## C<sub>6</sub>EuOs<sub>12</sub> (space group R-3m)
PBE+U results
formation energy from the elements: 0.68 eV atom⁻¹

## BiCs<sub>2</sub>S<sub>6</sub>Ta (space group Fm-3m)
DFT-PBE results
formation energy from the elements: -0.65 eV atom⁻¹